First-principles data

Ni7Hf3P4 [C2/m] was studied in r²SCAN, where its colour CIELAB (L*) equals 75, its colour CIELAB (a*) equals 0.00, its colour CIELAB (b*) equals 3 and its colour CIELAB (C*) equals 3.